Calculated properties

Q: What does PBEsol give for MgTl2F4 (I4/mmm)?
A: The static dielectric constant is 31.3.

Q: What does PBEsol give for MgSb2O6 (P-31m)?
A: The static dielectric constant is 10.5.

Q: What does r2SCAN give for Lu2SrBaSe6 (Cm) (in the BaSrSc2Se6 lattice)?
A: The static dielectric constant is 12.8.

Task: estimate the PBEsol result for Ga2STe2 (Imm2) (at 4 gigapascals) (remark: doubtful).
Answer: static dielectric constant 14.5

Task: estimate the r2SCAN result for CsI2 (C2/m) (-2% biaxial strain in the (100) plane).
Answer: static dielectric constant 11.2

Q: What does r2SCAN give for ZrSrSO6 (P312) (shear strain of +3.6% between the [11-20] and [0001] directions)?
A: The static dielectric constant is 17.6.

Q: What does PBEsol give for SnLi2K2Te4 (Fmm2) (+3.6% equibiaxial strain in (001)) (remark: doubtful)?
A: The static dielectric constant is 11.8.

Task: estimate the r2SCAN result for Na4AlInI6 (C2/m).
Answer: static dielectric constant 18.2

Task: estimate the PBEsol result for Bi2In2S5O (P1).
Answer: static dielectric constant 39.1

Task: estimate the PBEsol result for Ba6ZrSe6S2 (I4/mmm).
Answer: static dielectric constant 14.8

Q: What does PBEsol give for LuNaS2 (R-3m) (+3% (0001) biaxial strain, out-of-plane dimension fixed)?
A: The static dielectric constant is 15.0.

Q: What does r²SCAN+D3(BJ)-ATM give for BeS2 (Pa-3)?
A: The static dielectric constant is 20.8.

Q: What does PBEsol give for Al3GaScAs5 (Imm2) (remark: doubtful)?
A: The static dielectric constant is 13.2.

Q: What does SG4 give for RbLi2YCl6 (R-3)?
A: The static dielectric constant is 7.3.

Q: What does r2SCAN give for HfCs2F6 (P-3m1)?
A: The static dielectric constant is 7.2.

Task: estimate the r2SCAN result for Zn3Mg2STe4 (R3m).
Answer: static dielectric constant 9.1

Task: estimate the r2SCAN result for NaYSeTe (I212121).
Answer: static dielectric constant 9.8

Task: estimate the PBEsol result for alpha-B (uniaxially strained by +2.25% along [11-20], zero transverse strain).
Answer: static dielectric constant 9.7
When unstrained B (β-rhombohedral, R-3m) is measured, the static permittivity is 10.6 (DC).

Q: What does r2SCAN give for Na2SiSeO6 (R3) (+0.75% equibiaxial strain in (11-20))?
A: The static dielectric constant is 7.7.

Task: estimate the PBEsol result for M'-YTaO4 (P2/c).
Answer: static dielectric constant 16.4

Q: What does N12 give for ZrGeO4 (Cmmm)?
A: The static dielectric constant is 26.3.

Q: What does PBEsol give for Ti2Pt2GeSn (R3m) (remark: doubtful)?
A: The static dielectric constant is 25.0.

Q: What does r2SCAN give for Cu2AgPS4 (Pmn21) (uniaxial [010] strain of +1.6%)?
A: The static dielectric constant is 9.6.

Q: What does r2SCAN give for PbCaF6 (Fm-3m) (at 6 gigapascals)?
A: The static dielectric constant is 6.0.